DFT-PBEsol gives a (100)-oriented surface of NbSiSb (space group P4/nmm, #129) (film thickness 7.3 Å) a γ_surf of 1.86 J m⁻².

DFT-PBEsol gives a (110)-oriented surface of Sc2ZnGa (space group Fm-3m, #225) (film thickness 11.7 Å) a γ_surf of 1.48 J m⁻².

r2SCAN+D3(BJ) predicts that a (110)-oriented surface of TiGeO4 (space group C2/m, #12) (film thickness 7.0 Å) has a γ_surf of 0.87 J m⁻².

DFT-HSE06 predicts that a (110)-oriented surface of Ti4Ru5Ge (space group P4/mmm, #123) (film thickness 8.6 Å) (remark: doubtful: it includes the strain energy of another functional's geometry) has a γ_surf of 2.59 J m⁻².

DFT-r2SCAN gives the (010) surface of TaCo (space group Cmcm) (4.1 Å film) a γ_surf of 3.04 J m⁻².

PET-MAD-S 1.6 (machine-learned potential) predicts that a (100)-oriented surface of FrCuF3 (space group I4/mcm, #140) (film thickness 13.3 Å) has a γ_surf of 0.37 J m⁻².

SevenNet-l3i5 (machine-learned potential) gives a (101)-oriented surface of TaNb2W3 (space group P4/mmm, #123) (film thickness 12.2 Å) a γ_surf of 3.63 J m⁻².

r2SCAN+SOC predicts that a (001)-oriented surface of Au6Ag5Ge (space group Immm, #71) (film thickness 6.1 Å) (remark: doubtful: it includes the strain energy of another functional's geometry) has a γ_surf of 1.08 J m⁻².

DFT-PBEsol gives a (100)-oriented surface of LaYSbO2 (space group I4mm, #107) (film thickness 5.9 Å) a γ_surf of 0.92 J m⁻².

r2SCAN+rVV10 gives a (100)-oriented surface of Ti3In (space group I4/mmm, #139) (film thickness 8.0 Å) (remark: doubtful: it includes the strain energy of another functional's geometry) a γ_surf of 2.00 J m⁻².

PET-OMat-S (machine-learned potential) gives the (001) surface of wolframite-type FeVO4 (space group P2/c) (7.1 Å film) (remark: not the ground state) a γ_surf of 1.03 J m⁻².

DFT-r2SCAN gives a (001)-oriented surface of ZrCuGe (space group Pnma, #62) (film thickness 3.7 Å) a γ_surf of 1.90 J m⁻².

DFT (LDA) predicts that a (100)-oriented surface of CuAsSe2 (space group Pna21, #33) (film thickness 3.8 Å) (remark: doubtful: it includes the strain energy of another functional's geometry) has a γ_surf of 0.29 J m⁻².

DFT-PBEsol gives the (11-20) surface of CsLiTiF6 (space group P312) (10.6 Å film) a γ_surf of 0.48 J m⁻².

PBEsol+D3(BJ) gives the (010) surface of Cs2Li3Br5 (space group C2/m) (8.7 Å film) (remark: doubtful: it includes the strain energy of another functional's geometry) a γ_surf of 0.28 J m⁻².

DFT-r2SCAN predicts that a (100)-oriented surface of InAl2As3 (space group Pmn21, #31) (film thickness 8.2 Å) has a γ_surf of 0.72 J m⁻².